DFT results

Nd2Hf2O7 in Fd-3m | r2SCAN meta-GGA | formation energy from the elements: -3.80 eV atom⁻¹
Cu$_3$IrLa$_2$ in Pmmn, (120)-oriented surface | r2SCAN meta-GGA | surface energy γ: 1.06 J m⁻²